First-principles data

crystal, system, functional, remark, isotropic hyperfine coupling constant of ¹⁷⁷Hf [MHz], ¹⁷⁷Hf anisotropic hyperfine parameter b (A∥ = a + 2b) [MHz]
baddeleyite-type hafnia, "scandium–tantalum defect pair (Sc_Hf–Ta_Hf), charge +1, spin 1/2, about C1 symmetry, nucleus: Hf with 7 O at 2.04 to 2.24 Å, 2.24 Å from the atom with the most spin", PBEsol on HSE06 geometries, the isotropic part lacks core polarization, -10.7, -0.35